Simulation summary

VSiO<sub>3</sub> (space group R-3, #148) (temperature: 300) was studied in r2SCAN+U, where its Γ<sub>4ph</sub>/Γ<sub>total</sub> of heat-carrying phonons at 300 K (r2SCAN+U, BTE) equals 1.5 % and its thermal-conductivity-weighted median phonon mean free path Λ<sub>50</sub> at 300 K (Boltzmann transport, r2SCAN with Hubbard U) equals 78.3 nm. Within r2SCAN, MgNi2Ga (space group P63/mmc) (no spin) is found to have a V/N of 13.8 Å³/atom. zinc-blende cadmium monosulfide (space group F-43m, #216) was studied in Slack's formula on r2SCAN's elastic constants, where its κ<sub>lat</sub> at 300 K from Slack's equation equals 2.4 W m-1 K-1. When CdS (P63mc) is measured, the thermal conductivity is 0.2 W/(cm K) (300 K). ordered Sn<sub>0.2</sub>Ge<sub>0.8</sub>Te (space group R3m, #160) was studied in HSE06+D3, where its magnetic moment equals 0.00 μ_B/atom. In<sub>6</sub>TeO<sub>12</sub> (space group R-3, #148) was studied in r2SCAN, where its magnetic moment equals 0.00 μ_B/atom. Ga<sub>7</sub>AlSb<sub>4</sub>As<sub>4</sub> (space group Pm, #6) was studied in G₀W₀@r2SCAN, with spin-orbit coupling where it matters, averaged at 300 K, over all directions, where its avg. m<sub>h</sub>* at the G0W0 level equals 0.22 m₀. Within r2SCAN, Ba<sub>5</sub>Pd<sub>4</sub>Cu<sub>4</sub> (space group R-3m, #166) (spin-orbit: if heavy) is found to have a phonon-limited resistivity at 300 K along the most conductive direction (r2SCAN, with any spin-orbit correction) of 14.52 μΩ·cm, a resistivity along the most resistive direction divided by that along the least resistive (r²SCAN, any spin-orbit correction included) of 2.63, a r2SCAN Ziman electron-phonon resistivity at 77 K, SOC-corrected where applicable of 3.86 μΩ·cm, a r2SCAN phonon-limited temperature coefficient of resistivity α at 300 K with any correction for spin-orbit coupling of 0.344 % per K, a Drude relaxation time at 300 K (r2SCAN, with any spin-orbit correction) of 22.7 fs and a r2SCAN plasma frequency of 3.43 eV. ScTa2S6 (space group P-31m) was studied in r2SCAN+rVV10, where its current spin polarisation (positive for majority spin) equals 0.00 %, its r.m.s. velocity on the Fermi surface equals 3.29 10⁵ m/s, its ω<sub>p</sub>,min over all directions equals 1.05 eV, its electron mean free path–resistivity product λρ_0 equals 28.3 10⁻¹⁶ Ω m², its best-axis resistivity scaling figure of merit ρ<sub>0</sub> × λ equals 20.5 10⁻¹⁶ Ω m² and its ρλ along the worst axis equals 123.5 10⁻¹⁶ Ω m².